Simulation summary

We ran r2SCAN+rVV10 on rescaled PBEsol geometries on O atom adsorption on the (111) surface of copper (No. 225) (unreconstructed vicinal (332), close-packed B-type steps (triangular microfacet), terrace width 11.7 Å, one O per 7.6 Å of step length, O in an fcc site at the step, bound to 2 step-edge and 1 terrace Cu) (remark: not checked against measurements) and found that its energy relative to the most stable terrace site is -0.29 eV.
When molybdenum impurity at the (112̄4)[11̄00] symmetric tilt boundary in hexagonal close-packed ruthenium (substitutional at a Ru site 1.2 Å from the GB plane, one solute per 0.65 nm²) is calculated with r²SCAN (remark: this method missed its lab check), the energy of the segregated solute minus that of the solute on a substitutional site in bulk Ru is -0.10 eV.
When a Li interstitial in α-aluminum fluoride (No. 167) (chemical potentials referenced to the elemental phases) is calculated with HSE06 (remark: a lower state may be missing; not checked against measurements), the formation energy with the Fermi level at midgap is -2.27 eV, the equilibrium charge state for a mid-gap Fermi level is 1 e and the formation energy at the VBM for charge state +1 is -7.53 eV.
When an O atom (bonded to 3 In and 1 Zn; 3.71 Å from the defect) at interstitial H (charge +1; as a hydroxyl; nearest metals Zn at 2.3 Å, Zn at 2.3 Å, Zn at 2.7 Å, Zn at 2.7 Å and Ga at 2.8 Å) in amorphous 2:1:3 indium-gallium-zinc oxide is calculated with HSE06 on r2SCAN geometries (remark: such values missed their lab check; a learned potential made the glass), the ¹⁷O quadrupole coupling C_Q (eQV_zz/h) is 3.65 MHz.
We ran r2SCAN+rVV10 on a gain peak (mostly the bend of OH bonded to Hf and Si) in the infrared difference spectrum (after less before, reacting groups only, field normal to the surface, 20 cm-1 line width) of the step O-H* + HfCl4 → O-HfCl3* + HCl on a-SiO₂ with 4.1 surface OH sites per nm² (1.5 nm² per periodic cell) (remark: not checked against measurements; one small patch, and a learned potential made the glass; the product may have lower forms) and found that its per-cell gain in infrared absorption intensity, given as that of one equally tall line is 89 km/mol.
We ran HSE06+rVV10 on r2SCAN+rVV10 geometries on one Ru atom on free-standing monolayer graphene with a single C vacancy at 2% biaxial stretching (remark: not checked against measurements; leaving the opening costs more) and found that its energy barrier for passing through the monolayer from the landing site is 3.09 eV.
When aqueous [MgF(OH)(H2O)4] (distorted octahedral, singlet) is calculated with B3LYP-D4/C-PCM with no outer waters, the largest harmonic wavenumber is 3841 cm⁻¹.
When the gas-phase dissociative ionization e⁻ + NiF(dmamp) → Ni(dmamp) + F⁺ + 2 e⁻ (dmamp: 1-dimethylamino-2-methyl-2-propoxo) is calculated with PBE0-D3(BJ)//ωB97X-D3(BJ) (remark: not checked against measurements), the reaction threshold energy from thermochemistry at 0 K is 22.71 eV.
We ran r2SCAN-D4//ωB97X-D3(BJ) on the gas-phase ion-pair formation e⁻ + TiF4(PMe3) → TiF4⁻ + PMe3⁺ + e⁻ (remark: not checked against measurements) and found that its reaction threshold energy from thermochemistry at 0 K is 7.06 eV.
When a Zn atom (bonded to 5 O at 1.94 to 2.37 Å) in amorphous InGaZnO4 (cooled at 270 K/ps) (defect-free, quenched sample 4) is calculated with LAK on r2SCAN geometries (remark: such values missed their lab check; a learned potential made the glass), the ⁶⁷Zn NQCC (C_Q) is 34.8 MHz.
We ran r2SCAN with a full core hole on an O atom (neighbours Zn at 1.98 Å (which has 4 O), In at 2.06 Å (5 O), Zn at 2.07 Å (4 O), In at 2.17 Å (5 O); 3.47 Å from the defect) at an O vacancy (charge +2; the missing O was bonded to 1 In and 3 Zn; nearest metals Zn at 1.7 Å, In at 2.0 Å, Zn at 2.6 Å, Zn at 3.1 Å and Zn at 3.2 Å) in amorphous In-Zn oxide (In:Zn = 1:3) (remark: such values missed their lab check; a learned potential made the glass) and found that its defect-induced shift of the same atom's O K-edge onset is -0.29 eV and its ΔE_centroid (O K-edge XAS, relative to the same atom without the defect) is 0.28 eV.
We ran PBEsol on HSE06 geometries on the mean line of the regular Si atoms inside the amorphous SiO2 in a stack of polar-oriented GaN with SiO₂ overlayers (remark: one small model of the interface; the frozen core made Si's shifts 12% too large in test molecules) and found that its SD of the initial-state Si 2p CLS over atomic sites is 0.14 eV.
When a Si dangling bond (backed by three N) near the interface of Si3N4 on the polar faces of Al0.25Ga0.75N (1.0 Å into the amorphous Si3N4 from interface 2, the N face, (000-1), of Al0.25Ga0.75N against Si3N4) is calculated with r²SCAN (remark: one site in one model; the same calculation in HSE06 missed its lab check), the ε(+1/0) − E_VBM, Al₀.₂₅Ga₀.₇₅N is 2.54 eV.
We ran a mean-field microkinetic model on RPBE//rev-vdW-DF2 (worse than guessing on published processes) on the Sc(Me-amd)3/Al(CH₃)₂Cl/H₂ thermal ALD sequence for Al₃Sc on the Al/Sc-terminated Al₃Sc(111) surface (doses: 10 Pa for 2 s then 100 Pa for 10 s then 100 Pa for 10 s, with 5 s purges, Me-amd: N,N'-dimethylacetamidinate) (remark: this model missed its lab check; the precursor already loosens a ligand as it lands; the model has no sink for the precursor's carbon, so any that stays limits growth; saturation is unsure, as dense layers rebuild the surface; etching, with solid C favoured; that may be false, as this functional puts deposition too far uphill; etching may be this functional's error) and found that its net Al atom uptake per ALD cycle at 200 °C is -2.2 atoms/nm² and its net Sc atom uptake per ALD cycle at 200 °C is -0.74 atoms/nm².
We ran RPBE on substitutional vanadium in niobium (No. 229) (remark: it's magnetic in only some functionals) and found that its on-site magnetic moment of the V point defect, component along the net moment of the supercell is 0.00 μB.
We ran transition-state theory on optB88-vdW//r2SCAN+rVV10 on the reaction O-H* + GeCl4 → O-GeCl3* + HCl on a-Al₂O₃ slab with 7.2 surface OH per nm² (A = 1.11 nm², P = 10 Pa) (remark: r2SCAN+rVV10 missed its lab check on sticking probabilities; includes a surface proton's move; one patch of a glass that a learned potential made; the slab has a lower form) and found that its log10 of net reaction events per site per second at 150 °C, disregarding competing reactions is 4.2, its log10 of net reaction events per site per second at 250 °C, disregarding competing reactions is 4.2, its log10 of net reaction events per site per second at 350 °C, disregarding competing reactions is 4.0 and its log10 of net reaction events per site per second at 450 °C, disregarding competing reactions is 3.7.
When one palladium atom incorporated on the titanium sublattice of C54-type TiSi₂ at 1.0 Å below the silicon-terminated (111) face (cell edges a₀ < b₀ < c₀) is calculated with BEEF-vdW on rescaled rev-vdW-DF2 geometries (remark: the same calculation in rev-vdW-DF2 missed its lab check on pure metals; the clean surface is partly reconstructed), the Pd_Ti defect formation energy with chemical potentials from solid Pd and solid Ti is 0.63 eV and the solute segregation energy (zero at the corresponding site 4.7 Å deep, negative where this site is more stable) is -1.07 eV.
When substitutional Zn on the Ga site in gallium nitride (charge 0, spin 1/2, about Cs symmetry, nucleus: Ga with 4 N at 1.92 to 1.96 Å, 3.28 Å from the atom with the most spin) is calculated with r2SCAN on HSE06 geometries, the ⁶⁹Ga nuclear quadrupole coupling eQV_zz/h is -7.65 MHz and the Voronoi atomic spin population ρ is 0.000 electrons.
We ran LDA on a bilayer of α-In2Se3 (fourfold side down) on α-In2Se3 (fourfold side up) in AcBbA AbBcA stacking (-1% in-plane biaxial strain, sites labeled bottom to top, uppercase for anions and lowercase for cations) (remark: not checked against measurements; a layer's own planes slip at some shifts, so it may keep its form only by symmetry) and found that its energy difference from the AcBbA BcCaB-stacked bilayer is 79.78 meV per unit cell and its perpendicular distance between facing atomic planes of neighbouring layers is 3.737 Å.
When (dimethylamino)trimethylsilane adsorbed on clean (100)-oriented TiC surface (in-plane cell area 1.21 nm²) is calculated with r2SCAN+rVV10, the d_min(N_molecule–Ti_surface) is 2.55 Å, the maximum relative elongation of the molecule's Si–N bonds on adsorption is 4 % and the net Bader charge of the adsorbed molecule is -0.07 e.
We ran LC-ωPBE-D3(BJ)/SMD//B3LYP-D4 with no outer waters on the aqueous conversion of [FeF2(OH)(H2O)]⁻ (distorted tetrahedral, quintet) to [FeF2(OH)]⁻ (trigonal planar, quintet) (balanced by liquid water) (remark: not checked against measurements) and found that its standard Gibbs energy change (ΔG°, 25 °C) is -9.7 kJ/mol.
When an Al atom (bonded to O and 2 C, and to N of the surface) of intact adsorbed AlMe2(OiPr) on amorphous Si₃N₄ surface with 4.3 NH₂ and 4.3 NH groups per nm² (coverage 0.86 × 10¹⁴ cm⁻²) is calculated with r2SCAN+rVV10 (remark: one small patch, and a learned potential made the glass; the surface is metastable, as it has a lower form), the Al-O bond distance is 1.77 Å, the Al-C bond distance is 1.97 Å, the Al(adsorbate)-N(surface) bond distance is 2.02 Å and the Δz above the uppermost heavy atom of the adsorbate-free surface is 0.6 Å.
When V_O + 2 H near the amorphous SiO₂/amorphous InGaZnO₄ interface, model 2 (z = 5.7 Å into amorphous SiO₂, with z = 0 at interface 1) is calculated with HSE06 (remark: one site in one model; the passivant doesn't stay bonded at the defect; includes a wider rearrangement of the stack; its depth differs with its charge; not checked against measurements), the passivation reaction energy at the midgap Fermi level of amorphous InGaZnO₄, chemical potential set by H₂ molecules (negative if exothermic) is -1.36 eV.
When a C atom (bonded to O and W, and to 3 Mo of the surface; C-O 1.36 Å, C-W 2.46 Å, C-surface Mo 2.03 to 2.30 Å; one of 2 alike) of intact adsorbed W(CO)6 on adsorbate-free Mo(110) (coverage 0.89 × 10¹⁴ cm⁻²) is calculated with RPBE ΔSCF on r2SCAN+rVV10 geometries (remark: its lab check passed, but had no case like this; partly dissociated, with a bond stretched by over 18%), the binding energy Eb of the carbon 1s level with respect to the Fermi energy after calibration to one experimental line is 284.34 eV.